According to RPBE ΔSCF on r²SCAN+rVV10 geometries, a Cl atom (bonded to Si of the surface; Cl-surface Si 2.18 Å) of reacted GeCl4 (split into Cl3Ge (on Ni and Si) and Cl (on Si)) on bare NiSi(010), in the setting Pnma, whose b is the shortest axis (coverage 0.89 per nm²) (remark: not checked against measurements; the thin slab distorts; the surface is metastable, as it has a lower form; other products may be lower) has a core-level Cl 2p3/2 binding-energy shift (relative to Cl bonded to Ge in gaseous GeCl4, after adding the adsorbate-free surface's work function) of -2.84 eV.
At the PBEsol ΔSCF on r²SCAN+rVV10 geometries level, a Cl atom (bonded to 2 Zn of the surface) of reacted SiMe3Cl (split into C3H9Si (on O) and Cl (on Zn)) on bare amorphous InGaZnO4 substrate (coverage 0.86 per nm²) (remark: not checked against measurements; one small patch, and a learned potential made the glass; other products may be lower) shows a core-level Cl 2p3/2 binding-energy shift (relative to Cl bonded to Si in gaseous SiMe3Cl) of -0.68 eV.
According to r²SCAN ΔSCF on r²SCAN+rVV10 geometries, a Cl atom (bonded to Mo) of intact adsorbed MoOCl4 on pristine iridium (111) substrate (coverage 0.98 per nm²) (remark: not checked against measurements; partly dissociated, with a bond stretched by over 18%; at best metastable, as a reacted form is lower; a charge-transfer final state, so the main line may lie higher) has a core-level Cl 2p3/2 binding-energy shift (relative to Cl bonded to Mo in gaseous MoOCl4, after adding the adsorbate-free surface's work function) of -2.61 eV and a final-state (screening) part of the Cl 2p3/2 shift (relative to Cl bonded to Mo in gaseous MoOCl4, after adding the adsorbate-free surface's work function) of -2.06 eV.
At the HSE06 ΔSCF on r²SCAN+rVV10 geometries level, a Cl atom (in Cl5Si2; bonded to Si; accepting an H bond from O; Cl-Si 2.19 Å; one of 3 alike) of the adsorbed product of the step O-H* + Si2Cl6 → O-Si(SiCl3)Cl2* + HCl (SiCl3 = trichlorosilyl) on hydroxylated α-Al2O3 (0001) facet with bridge-bonded OH at a surface concentration of 15.3/nm² (coverage 0.73 per nm²) (remark: not checked against measurements; the product may have lower forms) shows a core-level Cl 2p3/2 binding-energy shift (relative to Cl bonded to Si in gaseous Si2Cl6) of -4.06 eV.
According to PBEsol ΔSCF on r²SCAN+rVV10 geometries, a Cl atom (bonded to 3 Ru of the surface; one of 4 alike) of reacted SnCl4 (split into Sn (on Ru) and 4 × Cl (on Ru)) on pristine ruthenium (0001) substrate (coverage 0.99 per nm²) (remark: not checked against measurements; other products may be lower) has a core-level Cl 2p3/2 binding-energy shift (relative to Cl bonded to Sn in gaseous SnCl4, after adding the adsorbate-free surface's work function) of -2.15 eV.
According to r²SCAN ΔSCF on r²SCAN+rVV10 geometries, a Cl atom (bonded to 2 Ru and Al of the surface; one of 3 alike) of reacted GeCl4 (split into ClGe (on Ru) and 3 × Cl (on Al and Ru)) on bare RuAl(110) (coverage 1.00 per nm²) (remark: not checked against measurements; other products may be lower) has a core-level Cl 2p3/2 binding-energy shift (relative to Cl bonded to Ge in gaseous GeCl4, after adding the adsorbate-free surface's work function) of -2.88 eV, an initial-state part of the Cl 2p3/2 shift (relative to Cl bonded to Ge in gaseous GeCl4, after adding the adsorbate-free surface's work function) of 0.17 eV and a final-state (screening) part of the Cl 2p3/2 shift (relative to Cl bonded to Ge in gaseous GeCl4, after adding the adsorbate-free surface's work function) of -3.05 eV.
According to r²SCAN ΔSCF on r²SCAN+rVV10 geometries, a Cl atom (bonded to Si; Cl-Si 2.20 Å; one of 2 alike) of intact adsorbed Si2Cl6 on a-Si3N4 with 4.3 NH2 sites and 4.3 NH sites per nm² of surface (coverage 0.86 per nm²) (remark: not checked against measurements; one small patch, and a learned potential made the glass; the surface is metastable, as it has a lower form) has a core-level Cl 2p3/2 binding-energy shift (relative to Cl bonded to Si in gaseous Si2Cl6) of -3.86 eV, an initial-state part of the Cl 2p3/2 shift (relative to Cl bonded to Si in gaseous Si2Cl6) of -2.69 eV and a final-state (screening) part of the Cl 2p3/2 shift (relative to Cl bonded to Si in gaseous Si2Cl6) of -1.17 eV.
According to RPBE ΔSCF on r²SCAN+rVV10 geometries, a Cl atom (in Cl4Mo; bonded to Mo, and to Mo of the surface) of reacted MoCl5 (split into Cl4Mo (on Mo and O) and Cl (on Mo)) on p(2×1)-O/Mo(110) (0.5 ML, threefold hollow) (coverage 0.89 per nm²) (remark: not checked against measurements; other products may be lower) has a core-level Cl 2p3/2 binding-energy shift (relative to Cl bonded to H in gaseous HCl, after adding the adsorbate-free surface's work function) of -3.79 eV.
According to r²SCAN ΔSCF on r²SCAN+rVV10 geometries, a Cl atom (in AlCl2; bonded to Al) of the adsorbed product of the step AlCl3 → AlCl2* + Cl* on pristine rhodium (111) substrate (coverage 1.01 per nm²) (remark: not checked against measurements; the product may have lower forms) has a core-level Cl 2p3/2 binding-energy shift (relative to Cl bonded to Al in gaseous AlCl3, after adding the adsorbate-free surface's work function) of -2.97 eV, an initial-state part of the Cl 2p3/2 shift (relative to Cl bonded to Al in gaseous AlCl3, after adding the adsorbate-free surface's work function) of -0.79 eV and a final-state (screening) part of the Cl 2p3/2 shift (relative to Cl bonded to Al in gaseous AlCl3, after adding the adsorbate-free surface's work function) of -2.18 eV.
At the r²SCAN ΔSCF on r²SCAN+rVV10 geometries level, a Cl atom (in ClH2HfO2; bonded to Hf; accepting an H bond from O) of the adsorbed product of the step O-HfCl2(OH)* + H2O → O-HfCl(OH)2* + HCl (earlier: HfCl4 binds at O-H and loses Cl as HCl, then H2O replaces the grafted group's Cl with OH, releasing HCl) on α-cristobalite SiO2(101) with 4.9 single silanols per nm² (coverage 0.61 per nm²) (remark: not checked against measurements; the product may have lower forms) shows a core-level Cl 2p3/2 binding-energy shift (relative to Cl bonded to Hf in gaseous HfCl4) of -1.20 eV, an initial-state part of the Cl 2p3/2 shift (relative to Cl bonded to Hf in gaseous HfCl4) of -0.68 eV and a final-state (screening) part of the Cl 2p3/2 shift (relative to Cl bonded to Hf in gaseous HfCl4) of -0.52 eV.
At the PBEsol ΔSCF on r²SCAN+rVV10 geometries level, a Cl atom (in Cl3Hf; bonded to Hf, and to Hf of the surface; accepting an H bond from N) of the adsorbed product of the step N-H* + HfCl4 → N-HfCl3* + HCl on amino-functionalized (001) facet of monoclinic-phase HfO2, carrying 3.8 NH2 bridges and 3.8 OH bridges per nm² (coverage 0.95 per nm²) (remark: not checked against measurements; the surface is metastable, as it has a lower form; the product may have lower forms) shows a core-level Cl 2p3/2 binding-energy shift (relative to Cl bonded to Hf in gaseous HfCl4) of -3.00 eV.
At the r²SCAN ΔSCF on r²SCAN+rVV10 geometries level, a Cl atom (bonded to Al of the surface) of the adsorbed product of the step HfCl4 → HfCl3* + Cl* on pristine aluminum (111) substrate (coverage 0.91 per nm²) (remark: not checked against measurements; the product may have lower forms) shows a core-level Cl 2p3/2 binding-energy shift (relative to Cl bonded to Hf in gaseous HfCl4, after adding the adsorbate-free surface's work function) of -4.07 eV, an initial-state part of the Cl 2p3/2 shift (relative to Cl bonded to Hf in gaseous HfCl4, after adding the adsorbate-free surface's work function) of -1.73 eV and a final-state (screening) part of the Cl 2p3/2 shift (relative to Cl bonded to Hf in gaseous HfCl4, after adding the adsorbate-free surface's work function) of -2.34 eV.
At the RPBE ΔSCF on r²SCAN+rVV10 geometries level, a Cl atom (bonded to Si of the surface) of reacted TaCl5 (split into Cl3Ta (on Co and Si), Cl (on Si) and Cl (on Co and Si)) on bare CoSi2(111), ending in a Si-Co-Si trilayer (coverage 0.91 per nm²) (remark: not checked against measurements; other products may be lower) shows a core-level Cl 2p3/2 binding-energy shift (relative to Cl bonded to Ta in gaseous TaCl5, the mean over its unlike such atoms, after adding the adsorbate-free surface's work function) of -2.41 eV.
At the HSE06 ΔSCF on r²SCAN+rVV10 geometries level, a Cl atom (bonded to Ta; Cl-Ta 2.25 Å; one of 2 alike) of intact adsorbed TaCl5 on adsorbate-free Si(100) with buckled Si-Si dimers in a p(2×2) arrangement (coverage 0.85 per nm²) (remark: not checked against measurements; partly dissociated, with a bond stretched by over 18%; at best metastable, as a reacted form is lower; less sure, as electrons probably drifted into a level that the hole pulls down) shows a core-level Cl 2p3/2 binding-energy shift (relative to Cl bonded to Ta in gaseous TaCl5, 2.27 Å from its heavy neighbour) of -1.47 eV.
According to r²SCAN ΔSCF on r²SCAN+rVV10 geometries, a Cl atom (bonded to 2 Al and Ni of the surface) of reacted SOCl2 (split into OS (on Al and Ni) and 2 × Cl (on Al and Ni)) on bare NiAl(110) (coverage 1.08 per nm²) (remark: not checked against measurements; other products may be lower) has a core-level Cl 2p3/2 binding-energy shift (relative to Cl bonded to S in gaseous SOCl2, after adding the adsorbate-free surface's work function) of -2.83 eV, an initial-state part of the Cl 2p3/2 shift (relative to Cl bonded to S in gaseous SOCl2, after adding the adsorbate-free surface's work function) of -0.11 eV and a final-state (screening) part of the Cl 2p3/2 shift (relative to Cl bonded to S in gaseous SOCl2, after adding the adsorbate-free surface's work function) of -2.72 eV.
According to RPBE ΔSCF on r²SCAN+rVV10 geometries, a Cl atom (bonded to B, and to Ti of the surface; one of 3 alike) of intact adsorbed BCl3 on bare C54-TiSi2(001) (coverage 0.64 per nm²) (remark: not checked against measurements; the thin slab distorts; the surface is metastable, as it has a lower form) has a core-level Cl 2p3/2 binding-energy shift (relative to Cl bonded to B in gaseous BCl3, after adding the adsorbate-free surface's work function) of -3.18 eV.